Calculated properties

Within DFT-PBEsol, AgGaSTe (#9) is found to have a calculated smallest direct gap of 0.516 eV.
ZrAuIn (P-62m) was studied in r2SCAN+SOC, where its density of states within about 0.2 eV of the Fermi level equals 0.456 states/eV per atom.
Within DFT-r2SCAN, neutral antisite Sc on the Ba sublattice in BaScB2O6 (#148) (40-atom cell, from the pure elements) (remark: doubtful) is found to have a formation energy of -0.02 eV.
The (001) facet of copper gold telluride CuAu2Te4 (#12) (12.1 Å film) was studied in BEEF-vdW, where its work function equals 4.83 eV.